Computed values

In2 Pt2 Te5 [P-3, no. 147]; r2SCAN+rVV10; formation energy -0.4 eV per atom
Ba2 Se5 Zn3 [Cm, no. 8]; DFT (r2SCAN); formation energy -1.4 eV per atom